Fe1 O4 P1 (space group P-1), neutral Li(i), 36-atom cell, from the pure elements | GGA-PBEsol | formation enthalpy -2.51 eV
Nb1 S3 Se2 Te1 W2 (space group Cm) | r2SCAN+D3(BJ) | electronic DOS in a window of about ±0.4 eV centered on the Fermi energy 0.300 states/eV per atom | formation energy referenced to the Cm phases of NbW2S3Te3 and NbW2S3Se3 2.616 meV atom⁻¹
ScPb2BiO6 (space group P21/c), (010) surface, 5.8 Å film | r²SCAN | ionization energy 5.46 eV
Mo2WPt6Cu3 (space group Cmmm) | GGA-PBEsol | compression modulus 255 GPa